crystal	symmetry	system	theory	remark	result
ordered Hf0.5Zr0.5O2	Pc, no. 7	Mg-F pair (Mg_Hf–F_O), polar o-phase, (001) planes stacked Hf/Zr/Hf/Zr, q = -1, O site with 2 × d(Hf–O) of 2.04–2.13 Å and 1 × d(Zr–O) of 2.17 Å	DFT (r2SCAN)	such values missed their lab check, which had only other elements	initial-state shift in Zr 3d core-electron binding energy (ΔCEBE) from its perfect-crystal value, for a single atom 3.0 Å from the defect center 0.04 eV; initial-state shift in Zr 3d core-electron binding energy (ΔCEBE) from its perfect-crystal value, for a single atom 3.4 Å from the defect center -0.32 eV
monoclinic ZrO2	P21/c	Ge on Zr's site next to a vacancy of O, charge -2, on the O site with 3 Zr at 2.05 to 2.16 Å	DFT (r2SCAN)	such values missed their lab check, which had only other elements	initial-state shift in Zr 3d core-electron binding energy (ΔCEBE) from its perfect-crystal value, for a single atom 2.5 Å from the defect center -0.82 eV; initial-state shift in Zr 3d core-electron binding energy (ΔCEBE) from its perfect-crystal value, for a single atom 2.7 Å from the defect center -0.22 eV; initial-state shift in Zr 3d core-electron binding energy (ΔCEBE) from its perfect-crystal value, for a single atom 4.0 Å from the defect center -0.42 eV; initial-state shift in Zr 3d core-electron binding energy (ΔCEBE) from its perfect-crystal value, for a single atom 4.3 Å from the defect center -0.47 eV; initial-state shift in Zr 3d core-electron binding energy (ΔCEBE) from its perfect-crystal value, for a single atom 4.4 Å from the defect center -0.48 eV